| Formula | System | Functional | Remark | Isotope ratio of diffusion coefficients D_H/D_D at T = 100 °C | Isotope ratio of diffusion coefficients D_H/D_D at T = 200 °C |
|---|---|---|---|---|---|
| hydrogen interstitial defect in a-In-Ga-O, In/Ga = 2/1 | realization no. 5 of the 180-atom cell | r²SCAN + transition-state theory | a learned potential made the glass; not checked against measurements | 1.5 | 1.5 |